{"formula": "diamond cubic Si", "sg": "Fd-3m", "case": "Sn on Si's site next to interstitial Fe, charge +1, spin 3/2, about C2v symmetry, nucleus: Si with 4 Si at 2.34 to 2.36 Å, 4.55 Å from the atom with the most spin, mean of 4 alike", "xc": "DD-PBE0 on HSE06 geometries", "remark": "the isotropic part lacks core polarization", "isotropic ²⁹Si hyperfine parameter A_iso [MHz]": -3.33, "anisotropic ²⁹Si hyperfine constant b (A∥ = a + 2b) [MHz]": -0.56}
{"formula": "4H-SiC", "sg": "P6₃mc", "case": "defect pair of phosphorus replacing silicon and a carbon interstitial (P_Si–Cᵢ), 4H polytype, charge 0, spin 1/2, on the hexagonal site of Si, about Cs symmetry, nucleus: Si with 4 C at 1.83 to 1.89 Å, 3.62 Å from the atom with the most spin, mean of 2 alike", "xc": "PBEsol on HSE06 geometries", "remark": "the isotropic part lacks core polarization", "isotropic ²⁹Si hyperfine parameter A_iso [MHz]": -14.6, "anisotropic ²⁹Si hyperfine constant b (A∥ = a + 2b) [MHz]": -0.98}